## Si-doped BAs (F-43m, 6.25% of B sites substituted, 2.3×10²¹ cm⁻³), periodic charge-neutral doping, pristine r2SCAN lattice constants, SOC not included
r²SCAN results
remark: not checked against measurements
number of conduction electrons per impurity atom: 1

## P6₃mc phase of ZnO with 1.39% of its zinc atoms replaced by cadmium (5.9×10²⁰ cm⁻³), periodic charge-neutral doping, pristine r2SCAN lattice constants, SOC not included
LAK on r2SCAN geometries results
remark: not checked against measurements
conduction band velocity renormalization v/v_undoped at the nominal Fermi level for one electron per dopant (corrected for Brillouin-zone folding): 1
Bloch character of the unfolded conduction band at the filling level for one electron per dopant atom: 99 %
Cd-derived fraction of the conduction band (CB) at the nominal Fermi level for one electron per impurity: 1.8 %
projection of the pristine host conduction band onto the atom the dopant replaces, at the Fermi energy assuming one electron per dopant: 0.7 %

## bare β-Si3N4(0001), C atom (bonded to 3 H and C; C-C 1.54 Å; one of 3 alike) of intact adsorbed W(NtBu)2(NMe2)2, coverage 0.67 per nm²
r2SCAN ΔSCF on r2SCAN+rVV10 geometries results
remark: its lab check passed, but had no case like this; the surface is metastable, as it has a lower form; partly dissociated, with a bond stretched by over 18%
binding energy E_b of the carbon 1s level with respect to the vacuum level of the surface without adsorbates (calibrated to one measured line): 290.98 eV

## theta-aluminum(III) oxide, complex formed by a magnesium substitutional on aluminum and a vacancy on the oxygen sublattice (Mg_Al–V_O), charge 0, spin 1/2, on the O site with 3 Al at a mean 1.83 Å and the Al site with 6 O at a mean 1.93 Å, about C1 symmetry, nucleus: O with 3 Al at 1.74 to 1.89 Å, 1.74 Å from the atom with the most spin, the lower in isotropic coupling's size of 2 such
HSE results
remark: this charge is never the stable one
atomic p spin population ρ_p (PAW sphere): 0.027 electrons

## hydroxylated monoclinic HfO2(001), with 7.6 bridging OH per nm², reaction O-H* + (O)2GaMe* → (O)3Ga* + CH4 (later ligand exchange; following O-H* + GaMe3 → O-GaMe2* + CH4 and then O-H* + O-GaMe2* → (O)2GaMe* + CH4; the grafted Ga is bonded to three O of the surface), 1.06 nm² cell
r2SCAN+rVV10 results
pre-reaction HOMO level of the slab relative to E_vac: -6.87 eV
E_LUMO − E_vac of the slab before reaction: -2.16 eV
Δμ_⊥ per cell (TS minus unreacted surface, positive toward vacuum): 0.04 e Å

## an adlayer of AlCl on Al/Cu-terminated η2-CuAl(001) (axes b < c < a), 1.23 nm² cell
RPBE//rev-vdW-DF2 results
remark: not checked against measurements
average adsorption energy per adsorbate at a coverage of 6.5 nm⁻² (negative if bound): -1.61 eV
average adsorption energy per adsorbate at a coverage of 8.1 nm⁻² (negative if bound): -1.46 eV

## zinc-blende GaAs (space group F-43m), As on Ga's site next to a vacancy of Ga, charge -2, spin 1/2, about Cs symmetry, nucleus: Ga with 4 As at 2.44 to 2.49 Å, 10.07 Å from the atom with the most spin
r2SCAN on HSE06 geometries results
N↑ − N↓ in the atom's Voronoi cell: 0.009 electrons

## pristine (111) facet of Ir, ordered monolayer of the alkyne C6H10 (R-C≡CH → RCC* + ½ H2, R = butyl), grafting density 5.24 molecules/nm², 1 per simulation cell
BEEF-vdW on rev-vdW-DF2 geometries results
remark: not checked against measurements; a thicker slab probably binds a little more strongly
monolayer formation energy per molecule from the uncoated substrate and the vapor (negative values favorable): -1.24 eV